First-principles data

hybrid DFT (HSE06) run on interstitial H near the interface of Al2SiO5 on GaN(0001), 5.1 Å into the GaN from interface 2, the N face, (000-1), of GaN against Al2SiO5, bonded to 1 N at charge +1, bonded to 3 Ga at charge -1 (remark: one site in one model; this method missed its lab check) finished: isotropic HFCC (1H) of the atom with the largest spin population, charge state 0 = 1191.5 MHz
hybrid DFT (HSE06) run on H interstitial near the interface of a-Al2O3 and the (-201) face of β-phase Ga2O3, 0.2 Å into the β-Ga2O3 from interface 1, bonded to 1 O at charge +1, bonded to 3 Al at charge -1 (remark: one site in one model; this method missed its lab check) finished: isotropic HFCC (1H) of the atom with the largest spin population, charge state 0 = 847.0 MHz